Formula & Case & Method & Remark & Electric quadrupole coupling constant C_Q of the O-17 nucleus [MHz] \\
\hline
a-InGaZnO4 at a low density of 4.75 g/cm³ & O atom (bonded to 4 Zn; 3.78 Å from the defect) at interstitial H (charge +1; as a hydroxyl; nearest metals In at 2.6 Å, In at 2.7 Å, Zn at 3.0 Å, Zn at 3.6 Å and Zn at 3.8 Å) & HSE06 on r2SCAN geometries & such values missed their lab check; a learned potential made the glass & 1.84 \\